transition-state theory on optB88-vdW//r2SCAN+rVV10 predicts that the reaction Mo(CO)6 → Mo(CO)5* + CO on rutile SnO2(110) terminated by 4.7 terminal and 4.7 bridging OH groups per nm² (A = 1.29 nm², P = 10 Pa) (remark: r2SCAN+rVV10 missed its lab check on sticking probabilities; sensitive to the slab's thickness) has a log10 of the net rate per site in s⁻¹ at 150 °C, for this reaction in the absence of competing ones of -8.2, a log10 of the net rate per site in s⁻¹ at 250 °C, for this reaction in the absence of competing ones of -6.6, a log10 of the net rate per site in s⁻¹ at 350 °C, for this reaction in the absence of competing ones of -5.5 and a log10 of the net rate per site in s⁻¹ at 450 °C, for this reaction in the absence of competing ones of -4.6.
transition-state theory on rev-vdW-DF2//r2SCAN+rVV10 predicts that bis(diethylamino)silane adsorbed on a full inhibitor layer of butanethiol (bound by BuSH → C4H9S* + ½ H2; 5.7 per nm²) on bare Ru(0001) (1.57 nm² cell, gas at 10 Pa) (remark: not checked against measurements; with estimated vibrations) has a log10 θeq of the intact molecule at 250 °C, neglecting reactions of -10.7.
r2SCAN+rVV10 gives the reaction CHO2* + H2 → HCOOH + H* at a full inhibitor layer of HCOOH (bound by HCOOH → CHO2* + ½ H2; 5.6 per nm²) on clean (100)-oriented TiN surface (1.78 nm² supercell) (remark: this method missed its lab check on layers' densities and losses) an adsorbed-product state energy with respect to the isolated reactants of 1.64 eV, an energy of the separated products relative to the separated reactants of 2.87 eV and a desorption energy of the gaseous by-product of 1.23 eV.
rev-vdW-DF2//r2SCAN+rVV10 predicts that the reaction LaCp3 → C15H14La* + H* (by C-H scission; LaCp3 = tris(cyclopentadienyl)lanthanum) at a full inhibitor layer of (dimethylamino)trimethylsilane (bound by SiMe3(NMe2) → SiC5H14N* + ½ H2; 2.0 per nm²), less one molecule per cell, on bare tungsten(110) (1.48 nm² supercell) (remark: not checked against measurements) has an adsorbed-product state energy with respect to the isolated reactants of -2.98 eV.
optB88-vdW//r2SCAN+rVV10 predicts that the reaction Ge-H* + MoOCl4 → Ge-(MoOCl4·H)* on OH/H-terminated Si0.5Ge0.5(100) (Si-OH and Ge-H on every dimer, alternating from side to side along the row) (1.22 nm² supercell) (remark: not checked against measurements; one random arrangement of the alloy) has an adsorbed-product state energy with respect to the isolated reactants of -0.76 eV.
HSE06-D3(BJ)//r2SCAN+rVV10 gives the reaction [C6H6N]* + WOCl4 → Cl* + [C6H6N]WOCl3 at a full inhibitor layer of aniline (bound by aniline + OH* → C6H6N* + H2O; 4.5 per nm²), less one molecule per cell, on amorphous Al2O3 with 7.2×10¹⁴ OH/cm² (1.11 nm² supercell) (remark: not checked against measurements; from a constrained structure, not a true saddle; one patch of a glass that a learned potential made; the slab has a lower form) a transition-state energy referenced to the reactants at infinite separation of 0.14 eV.
transition-state theory on rev-vdW-DF2//r2SCAN+rVV10 predicts that tetrakis(dimethylamido)hafnium adsorbed on a full inhibitor layer of aniline (bound by aniline → C6H6N* + ½ H2; 3.9 per nm²) on bare cubic-phase TaN(100) with a distortion (A = 1.54 nm², P = 10 Pa) (remark: not checked against measurements; its electronic state is in doubt; the ideal slab's distortion is peculiar to this cell; with estimated vibrations) has a log10 θeq of the intact molecule at 250 °C, neglecting reactions of -9.8.
r2SCAN+rVV10 predicts that the reaction [C6H6N]* + GaMe3 → Me* + [C6H6N]GaMe2 (GaMe3 = trimethylgallium) at a full inhibitor layer of aniline (bound by aniline + OH* → C6H6N* + H2O; 4.2 per nm²), less one molecule per cell, on amorphous HfO2 with 6.7×10¹⁴ OH/cm² (1.19 nm² supercell) (remark: not checked against measurements; one patch of a glass that a learned potential made) has an energy of the separated products relative to the separated reactants of 0.95 eV.
rev-vdW-DF2//r2SCAN+rVV10 predicts that the reaction Ru(PhEt)(Et-chd) → C16H21Ru* + H* (by C-H scission; Ru(PhEt)(Et-chd) = (1-ethyl-1,4-cyclohexadiene)(ethylbenzene)ruthenium) on bare copper(111) (1.48 nm² supercell) (remark: r2SCAN+rVV10 missed its lab check on barriers; a lower path may exist) has a reaction barrier from the adsorbed state of 1.27 eV and a transition-state energy referenced to the reactants at infinite separation of 0.34 eV.
transition-state theory on r2SCAN+rVV10 gives (tert-butylimido)tris(dimethylamido)tantalum adsorbed on a full inhibitor layer of (dimethylamino)trimethylsilane (bound by SiMe3(NMe2) → SiC5H14N* + ½ H2; 2.0 per nm²) on bare molybdenum(110) (A = 1.54 nm², P = 10 Pa) (remark: not checked against measurements; with estimated vibrations) a log10 θeq of the intact molecule at 250 °C, neglecting reactions of -10.4.
transition-state theory on optB88-vdW//r2SCAN+rVV10 predicts that the reaction O-[C4H12NSi]* + Ru(EtCp)2 → O-Ru(EtCp)* + [C4H12NSi]EtCp (Ru(EtCp)2 = bis(ethylcyclopentadienyl)ruthenium) at a full inhibitor layer of bis(dimethylamino)dimethylsilane (bound by SiMe2(NMe2)2 + H* → SiC4H12N* + C2H7N; 1.9 per nm²) on model ruthenium native oxide, disordered RuO2 on Ru(0001), OH density 3.8 per nm² (A = 1.57 nm², P = 10 Pa) (remark: not checked against measurements; from a constrained structure, not a true saddle; its electronic state is in doubt; one patch of a glass that a learned potential made; with estimated vibrations) has a log10 of the rate constant from the adsorbed state in s⁻¹ at 250 °C of -37.3.
r2SCAN+rVV10 gives H2O adsorbed on a full inhibitor layer of bis(dimethylamino)dimethylsilane (bound by SiMe2(NMe2)2 + H* → SiC4H12N* + C2H7N; 2.0 per nm²) on Mo native oxide, modeled as a-MoO3 with 4.1 OH/nm² (1.46 nm² supercell) (remark: one patch of a glass that a learned potential made) an adsorption-induced change in cell dipole moment, positive with the positive end outward of 0.06 e Å, a zero-point energy correction to the adsorption energy of 0.12 eV and a harmonic entropy change of adsorption, ΔS_ads(250 °C, 1 bar) of -153 J/(mol K).
optB88-vdW//r2SCAN+rVV10 gives the reaction RuCpEt(CO)2 → Ru(C5H5)(CO)2* + Et* (RuCpEt(CO)2 = dicarbonyl(cyclopentadienyl)(ethyl)ruthenium) on wurtzite CoO(0001) with 5.7 bridging OH per nm² (a model of cobalt's native oxide) (1.40 nm² cell) (remark: r2SCAN+rVV10 missed its lab check on barriers; a lower path may exist; the saddle may be that of another motion; this method nearly closes the oxide's gap) a reaction barrier from the adsorbed state of 1.40 eV and a transition-state energy referenced to the reactants at infinite separation of 0.60 eV.
transition-state theory on rev-vdW-DF2//r2SCAN+rVV10 gives the reaction O-H* + Ru(EtCp)2 → O-Ru(EtCp)* + EtCpH (Ru(EtCp)2 = bis(ethylcyclopentadienyl)ruthenium) at a full inhibitor layer of bis(dimethylamino)dimethylsilane (bound by SiMe2(NMe2)2 + H* → SiC4H12N* + C2H7N; 2.1 per nm²), less one molecule per cell, on amorphous SiO2 with 4.1 OH per nm² (1.45 nm² cell, gas at 10 Pa) (remark: not checked against measurements; one patch of a glass that a learned potential made; the reference layer relaxed to a lower form; the slab has a lower form; with estimated vibrations) a log10 of the net rate per site in s⁻¹ at 150 °C, for this reaction in the absence of competing ones of -21.1, a log10 of the net rate per site in s⁻¹ at 250 °C, for this reaction in the absence of competing ones of -16.9 and a log10 of the net rate per site in s⁻¹ at 350 °C, for this reaction in the absence of competing ones of -14.7.